DFT results

* wolframite-type VInO4, As substituting for O (As_O) (2-fold site), 1 in 16: PBEsol+DMFT maximum PM-phase persistent d-shell moment 1.007 μ_B, instantaneous d-shell moment (maximum over sites) 1.638 μ_B
* cubic GaCo3 in Pm-3m: PBEsol+DMFT maximum PM-phase persistent d-shell moment 0.697 μ_B, instantaneous d-shell moment (maximum over sites) 1.549 μ_B, quasiparticle mass enhancement 2.292
* tetragonal AuNbHf in P4/nmm: PBEsol+DMFT maximum PM-phase persistent d-shell moment 0.114 μ_B, instantaneous d-shell moment (maximum over sites) 1.740 μ_B, quasiparticle mass enhancement 1.060
* monoclinic Al5Mo in C2/c, Mn substituting for Al (Mn_Al) (next to 9 Al and 3 Mo), 1 in 30: PBEsol+DMFT maximum PM-phase persistent d-shell moment 3.192 μ_B, instantaneous d-shell moment (maximum over sites) 3.399 μ_B
* tetragonal Ga2Ti in I4_1/amd: PBEsol+DMFT maximum PM-phase persistent d-shell moment 0.086 μ_B, instantaneous d-shell moment (maximum over sites) 1.637 μ_B, quasiparticle mass enhancement 1.143
* monoclinic AlMnB in C2/m, (0 1 0)-oriented surface, 5.8 Å film: PBEsol+DMFT maximum PM-phase persistent d-shell moment 2.608 μ_B, instantaneous d-shell moment (maximum over sites) 3.010 μ_B
* monoclinic CrNb4ZrC6 in P2/m, neutral vacant C site (Va_C) (site 1 of 4), 24-atom cell: PBEsol+DMFT (remark: not the ground state) maximum PM-phase persistent d-shell moment 1.685 μ_B, instantaneous d-shell moment (maximum over sites) 2.418 μ_B
* tetragonal Co4Fe3Si in I4/mmm, neutral vacant Fe site (Va_Fe) (8-fold site), 32-atom cell: PBEsol+DMFT maximum PM-phase persistent d-shell moment 2.541 μ_B, instantaneous d-shell moment (maximum over sites) 2.763 μ_B